Calculated properties

compound & space group & case & theory & remark & result \\
\hline
Ir & Fm-3m & cleavage through a sheet of interstitial H in the (100) plane, 27.08 H per nm² or 2 per primitive cell of the plane, neutral cell, cut between atomic planes 1.92 Å apart & PBEsol on rescaled r2SCAN geometries & not checked against measurements; the guests by themselves already part the crystal & change in the rigid work of separation per H atom (from the pure crystal's) -1.58 eV; peak traction (in rigid separation, estimated at r2SCAN's peak opening) 0.60 GPa; relative change in the peak traction (from the pure crystal's, estimated at r2SCAN's peak opening) -98.8 % \\
a-ZrO$_{2}$ & - & reaction Zr-O + HBr → Zr-Br + H-O of one molecule with one Zr-O bond, scission of one 2.01 Å bond chosen for its low-energy product, with 7 O around the attacked zirconium and 2 Zr subtending 146° at the leaving oxygen & r2SCAN on r2SCAN+rVV10 geometries & the same calculation in r2SCAN+rVV10 missed its lab check on reaction energies; a learned potential made the glass; other bonds change too; the search is unsure in glasses with a metal; the molecule falls apart with no barrier; the attacked bond doesn't fully break & reaction energy (from the free gas and the empty glass, negative if favourable) -0.02 eV \\
low-density amorphous structure of InGaZnO$_{4}$ at 5.24 grams per cubic centimetre & - & O atom (neighbours Ga at 1.83 Å (which has 5 O), Zn at 1.92 Å (4 O), In at 2.08 Å (3 O); 4.94 Å from the defect) at an O vacancy holding one H (charge 0; as H on metal; the missing O was bonded to 2 Ga and 1 Zn; nearest metals Zn at 1.8 Å, Ga at 2.0 Å, Ga at 2.8 Å, Ga at 3.7 Å and Ga at 4.0 Å) & HSE06 on r2SCAN geometries & not checked against measurements; a learned potential made the glass; this form is never the stable one in HSE06 & isotropic ¹⁷O hyperfine coupling -76.0 MHz; principal ¹⁷O hyperfine value (smallest in size) -62.0 MHz; principal ¹⁷O hyperfine value (middle in size) -63.0 MHz; principal ¹⁷O hyperfine value (largest in size) -102 MHz \\
3C-silicon carbide & - & $\mathrm{Au_{Si}}$ defect, lowest-energy configuration for each charge state & HSE06 & the spin is unsure; not checked against measurements & transition level above valence band (0/-1) 1.67 eV; pressure coefficient of the transition level's height above the valence band (0/-1) 4 meV/GPa; pressure coefficient of the transition level's depth below the conduction band (0/-1) -6 meV/GPa \\
reaction Ru(CH3)Cp(CO)2* → Ru(CH3)(CO)2* + (Cp)* on Ru(0001) precovered with 10.1 O per nm² & - & in-plane cell area 1.59 nm² & r2SCAN+rVV10//rev-vdW-DF2 & the same calculation in rev-vdW-DF2 missed its lab check on clean surfaces' barriers; DFT didn't follow the whole path; the clean surface's value is doubtful; it binds differently on the clean surface & energy of the transition state less that on the clean surface, both relative to the gas 3.17 eV \\
HfSi$_{2}$ (hafnium disilicide) & Cmcm & unsupported 1.7-nm-thick nanosheet with (010) faces, made, slab of 11 atomic planes cleaved to leave Si 2.10 Å above the underlying Hf plane on each face, conduction along [001] at 300 K & RPBE on rescaled r2SCAN geometries & not checked against measurements & ballistic conductance per width (Fermi level shifted by -0.2 eV) 13.2 G₀/nm; ballistic conductance per width (Fermi level shifted by -0.1 eV) 13.2 G₀/nm; ballistic conductance per width (Fermi level shifted by +0.1 eV) 11.6 G₀/nm; ballistic conductance per width (Fermi level shifted by +0.2 eV) 11.4 G₀/nm \\
a shorted capacitor of wurtzite AlN (0001) between O-ended RuO2(101) electrodes & - & 8 cation planes thick, rutile RuO2 strained to fit the film, single domain, polarized from bottom to top, with one N moved from the film's outermost layer into the electrode at the bottom interface, one per 50 Å², neutral cell & r2SCAN+rVV10 & not checked against measurements; an electrode reconstructed; the vacancy moved or changed its form; the defect may be spread over several sites & energy to move that N into the electrode -1.24 eV; number of electrons that the defect gives the bottom electrode's own atoms (Bader) -0.36; number of electrons that the defect gives the top electrode's own atoms (Bader) -0.03; Bader charge of the moved N -0.73 e; depth of the moved N past the electrode's first metal plane 0.86 Å \\
GaN (gallium nitride) & - & ($\mathrm{F_{N}}$–$\mathrm{Ge_{Ga}}$) defect complex, total magnetization (μB): 0 for q = +3, 1 for q = +2 & HSE06 & one charge is never the lowest (negative U); the pair isn't bound at some charges; one vibration describes it poorly; such barriers missed their lab check, and real ones can be far lower & classical capture barrier from the configuration-coordinate curves (hole capture at charge +2) 0.00 eV \\
hydroxylated α-Al2O3(1-102), with 4.1 terminal OH and 4.1 bridging OH per nm² & - & surface O atom (bonded to 2 H and Al; accepting an H bond from O, donating an H bond to O; 0.1 Å above the adsorbate-free surface's top heavy atom) beside reacted HCl (split into Cl (on Al) and H (on O)), coverage 0.82 per nm² & PBEsol ΔSCF on r2SCAN+rVV10 geometries & its lab check passed, but had no case like this; other products may be lower & core-level O 1s binding energy (from the vacuum level of the adsorbate-free surface, calibrated to one measured line) 538.89 eV; core-level O 1s binding-energy shift (relative to the substrate's own line) 3.02 eV \\
monoclinic hafnium oxide & - & ($\mathrm{In_{Hf}}$–$\mathrm{Nb_{Hf}}$) defect complex, charge +1, spin 1/2, about C1 symmetry, nucleus: Nb with 7 O at 1.88 to 2.26 Å, part of the defect, 3.75 Å from the atom with the most spin & DD-PBE0 on HSE06 geometries & transition-metal guests' couplings missed their lab check & isotropic ⁹³Nb hyperfine coupling a -0.62 MHz; axial ⁹³Nb hyperfine coupling b (A∥ = a + 2b) 0.19 MHz \\
interfacial Ni in the Rh(111)/N-TaN(0001) coincidence interface (N-terminated TaN, WC structure type) & - & Γ = 1/1.00 atoms/nm², 16:13 interface supercell, twisted by 13.9°, TaN lattice strained 1.5% and 1.5% & RPBE & the same calculation in r2SCAN missed its lab check; an idealized interface, with no sites tried inside the TaN; the fracture surfaces are metastable & Rice-Wang change in the work of separation per solute atom (negative if embrittling) (solute on the Rh fracture surface) 0.30 eV \\
Zr interstitial in a-MoN & - & relaxation started from the biggest holes in the network, averaged over sites & PBEsol on r2SCAN geometries & the same calculation in r2SCAN missed its lab check; a learned potential made the glass; a lower path may be missing; the glass settled further at some sites; some hops don't start from their lowest state; single hops understate the barrier to diffusion & barrier of the easiest single hop 1.92 eV; solution energy at the easiest hop's saddle (against bulk Zr) -0.81 eV \\
OH-terminated α-cristobalite SiO$_{2}$(101) with 4.9 single Si-OH groups per nm² & - & band of the C-H stretch of CH3 bonded to N (the higher in wavenumber of 2 such; 4 modes per cell) at the reacting site after the step O-SiMe3* + Sn(NMe2)4 → O-Sn(NMe2)3* + SiMe3(NMe2) (earlier: SiMe3(NMe2) binds at O-H and loses NMe2 as HNMe2), in-plane cell area of 1.6 nm² & rev-vdW-DF2 & not checked against measurements; the product may have lower forms & infrared intensity (per cell, field normal to the surface) 15 km/mol \\
AlN (aluminum nitride) & - & ($\mathrm{Mg_{Al}}$–$\mathrm{Ti_{Al}}$) defect complex, charge -1, spin 1/2, about Cs symmetry, nucleus: Al with 4 N at 1.84 to 1.90 Å, 3.12 Å from the atom with the most spin, mean of 2 alike & r2SCAN on HSE06 geometries & the isotropic part lacks core polarization & isotropic ²⁷Al hyperfine coupling a 8.35 MHz; axial ²⁷Al hyperfine coupling b (A∥ = a + 2b) 0.92 MHz \\
cubic Y2O3 & Ia-3 & Sn on Y's site, on the Y site with 6 O neighbours at a mean 2.28 Å, net spin 0 μB at charge +1 and 1 μB at charge 0 & DD-r2SCAN & one charge is never the lowest (negative U); the host also self-traps holes; such values missed their lab check & vertical emission energy if radiative (hole capture at charge 0) 3.47 eV \\
rock salt Al0.67Sc0.33N with C on 4.17% of the anion sites and O on 4.17% of the anion sites & - & cell and ions relaxed to zero stress, single Al$_{32}$Sc$_{16}$C$_{2}$N$_{44}$O$_{2}$ SQS cell & HSE06 on r2SCAN+rVV10 geometries & this method missed its lab check & calculated band gap (counting any defect levels) 2.4 eV \\
the reaction RhCl(CO)2* → RhCl(CO)* + CO* on Si-terminated MnP-type RhSi(011) (axes b < a < c) precovered with 7.6 CH3 per nm² & - & 1.58 nm² cell & RPBE//rev-vdW-DF2 & the surface itself rearranges; the layer rearranges into a higher form than its reference, and a lower one may exist; the search may have missed a lower arrangement of the layer; the barrier may be far too high, as the top wasn't joined to the reactant; no saddle, as the path falls straight to the products; the reactant is unbound in this method, so this means little & energy of the proposed path's top above the adsorbed reactant 0.39 eV \\
Si–N bond-breaking reaction between H$_{2}$PO$_{4}$⁻ and a cluster mimicking silicon nitride (SiH(OH)$_{2}$-NHSiH$_{3}$) under aqueous conditions & - & 3 extra explicit H2O, [etchant] = 1 M, associative pathway & ωB97M-V/SMD//B3LYP-D4 & this method missed its lab check; no saddle was found, so a constrained structure stands in for it & electronic energy of the second transition state relative to the separated reactants (Si-N breaks) -55.6 kJ/mol \\
solid Cr(C7H5N)2 (C7H5N has SMILES N#Cc1ccccc1) & - & molecular crystal, space group P21/c, 4 formula units per primitive cell & PBE0-D4//rev-vdW-DF2 & the same calculation in rev-vdW-DF2 missed its lab check on differences between like compounds & static sublimation energy (no vibrations) 116.6 kJ/mol; sublimation enthalpy at 298 K 110.8 kJ/mol; D4 dispersion part of the static sublimation energy 108.8 kJ/mol \\
a-TeO$_{2}$ & - & reaction Te-O + H2O → Te-OH + H-O of one molecule with one Te-O bond, single reaction site picked for a low TS: breaking bond 2.13 Å, first shell of attacked Te 4 O, first shell of leaving O 2 Te, angle at leaving atom 112° & r2SCAN+rVV10 & this method missed its lab check on reaction energies; a learned potential made the glass & reaction energy (from the free gas and the empty glass, negative if favourable) -0.56 eV \\
reaction Al(CH3CH(CH2)CH3)2(hfac)* → Al(CH3CH(CH2)CH3)(hfac)* + CH3CH(CH2)CH3* on Al/Cu-terminated θ-CuAl2(101) & - & hfac: hexafluoroacetylacetonate & harmonic transition-state theory on RPBE//rev-vdW-DF2 & the barrier may be far too high, as the top wasn't joined to the reactant; no saddle, as the path falls straight to the products; further bonds break past the saddle & log10 of the backward rate constant in s⁻¹ (300 °C, per site at unit coverages) 2.9; log10 of the reaction probability per collision from the gas (300 °C) -14.1 \\
reaction Pt(MeCp)(CH3)3(g) + CH3CH(CH3)OH(g) → Pt(s) + cyclo[C(CH2)CHCHCHCH](g) + CH3C(CH3)O(g) + 3 CH4(g) & - & - & ωB97M-V with measured sublimation enthalpies & this method missed its lab check & reaction enthalpy at 298 K -1.79 eV \\
α-Ga$_{2}$O$_{3}$ (R-3c) doped with Ta on 6.25% of the Ga sites (2.6×10²¹ cm⁻³) & - & regularly spaced neutral dopants, constrained to the pristine r2SCAN cell, no SO coupling & TASK on r2SCAN geometries & not checked against measurements; dopant states pin the Fermi level, so the carrier count is an estimate & magnetic moment per dopant 1.92 μB; magnetic moment on Ta 1.41 μB; magnetic moment on Ta's neighbors -0.05 μB \\
Si4O5N2 on Si(001) & - & N atom (bonded to 3 Si at 1.74 to 1.85 Å; 3.0 Å from the defect's centre; 2.0 Å into the amorphous Si4O5N2 from the interface) at an N vacancy (charge +1; 1.6 Å into the amorphous Si4O5N2 from the interface) in a stack & HSE06 ΔSCF & atoms' shifts narrowly missed their lab check; one small model of the interface & core-level N 1s binding-energy shift (relative to the same atom without the defect) 0.22 eV \\